First-principles data

With r2SCAN, we obtain for cubic NaClO₃ (No. 198) a shear modulus of 15.7 GPa, an elastic modulus of 40.1 GPa, a Poisson ratio of 0.28, a density ρ of 2.53 g/cm³, a bulk modulus of elasticity of 30.6 GPa and a universal elastic anisotropy (AU) of 0.31. In experiments on it, the shear modulus is 13.8 GPa (cubic, 298 K, Hill average of single-crystal constants, ultrasonic pulse), the Poisson's ratio is 0.271 (cubic, 298 K, Hill average of single-crystal constants, ultrasonic pulse), the density is 2.5 g/cm³ (given as specific gravity) and the bulk modulus is 24.6 GPa (isothermal).